Crystal	Space group	System	Functional	Remark	Result
cubic ordered Ta<sub>0.5</sub>Nb<sub>0.5</sub>W<sub>0.5</sub>Mo<sub>0.5</sub>	F-43m	under uniaxial strain of +0.75% in the [001] direction	HISS	-	theoretical band gap 0.00 eV
monoclinic AgZnBi	C2/m	-	DFT-LDA	-	theoretical band gap 0.00 eV
Na2CdBr4	Cmmm	-	r2SCAN meta-GGA	-	median energy of the optical transitions 8.835 eV
trigonal Zn<sub>6</sub>STe<sub>5</sub>	P3m1	ε<sub>biax</sub> = +3% in the (10-10) plane	HSE06 hybrid DFT	-	lattice constant c 21.58 Å; density 5.160 g/cm³; mean distance to the nearest neighbour 2.589 Å; shortest distance from Zn to its first shell of neighbours 2.390 Å; longest distance from Zn to its first shell of neighbours 2.718 Å; strain normal to the (10-10) plane -2.108 %
cubic KBaHgSb	P-43m	-	DFT-LDA	-	volume 32.2 Å³/atom
TaPt6Pb	Amm2	-1% biaxial strain in the (100) plane	DFT (PBEsol)	-	theoretical band gap 0.00 eV
tetragonal MgZn<sub>8</sub>	I4/mmm	-	HSE06 hybrid DFT	-	volume 15.8 Å³/atom
orthorhombic WTi<sub>3</sub>O<sub>8</sub>	Immm	ε<sub>biax</sub> = -1.2% in the (001) plane	r2SCAN meta-GGA	-	volume 10.5 Å³/atom
FeCl3	-	sheet	r2SCAN meta-GGA	not the ground state	ionization energy 7.79 eV
monoclinic vanadium tetrafluoride (VF<sub>4</sub>)	P2<sub>1</sub>/c	ferromagnetic configuration	vdW-DF-cx	-	net moment 0.20 μB/atom
rhombohedral AgScSeTe	R3m	-	PET-OMat-S+D3(BJ) (machine-learned potential)	-	volume 24.5 Å³/atom
tetragonal Mn<sub>2</sub>CoInN	P4/mmm	ε<sub>biax</sub> = -1% in the (001) plane	HSE06 hybrid DFT	-	theoretical band gap 0.00 eV